Calculations on Ag3CuNb2 (P-6m2) with HSE yield a volume per atom of 16.4 Å3/atom.

Calculations on AlBiO6Sr2 (I4/m) with SCAN0 yield a volume per atom of 12.2 Å3/atom.

Calculations on tetraarsenic triselenide (As4Se3) (R-3m) (at 1.5 GPa) with r²SCAN+D3(BJ) yield a volume per atom of 21.9 Å3/atom.

With HSE, we obtain for CoFePd4Ta2 (Cmmm) a volume per atom of 14.8 Å3/atom.

With LAK, we obtain for Ge2Mo3V3 (R32) a volume per atom of 14.6 Å3/atom.

Calculations on C2KPtRb (P3m1) with r²SCAN yield a volume per atom of 25.1 Å3/atom.

Calculations on F4La4SSe3 (Fmm2) with vdW-DF2 yield a volume per atom of 22.6 Å3/atom.

With PET-MAD-S 1.6 (machine-learned potential), we obtain for Au6TaNbS8 (P-4m2) a volume per atom of 25.6 Å3/atom.

Calculations on SnPt2S4Se2 (P3m1) (+1.5% uniaxial strain along [1-100]) with HSE06+D3(BJ) yield a volume per atom of 19.4 Å3/atom.

Calculations on GeSn (P3m1) (at 4.5 GPa) with r²SCAN-L yield a volume per atom of 27.1 Å3/atom.

Calculations on InN4ScY2 (Pmmm) with HSE yield a volume per atom of 13.3 Å3/atom.

With MACE-MPA-0 (machine-learned potential), we obtain for CuY4Zn (P4/mmm) a volume per atom of 25.9 Å3/atom.